Simulation summary

Within DFT (PBE), L12 Ni3Pd (space group Pm-3m) (remark: doubtful: it includes the strain energy of another functional's geometry) is found to have an energy of mixing from Ni and Pd in the Fm-3m structure of 32.44 meV/atom.
L10 NiPd was studied in DFT-LDA (remark: doubtful: it includes the strain energy of another functional's geometry), where its energy of mixing from Ni and Pd in the Fm-3m structure equals 45.22 meV/atom.